Simulation summary

Task: estimate the DFT (r2SCAN) result for H_i migration along the (110) twin boundary of MnP-structure NiSi (remark: not checked against measurements).
Answer: E_segr vs the same defect in bulk NiSi (<0 = bound) -0.06 eV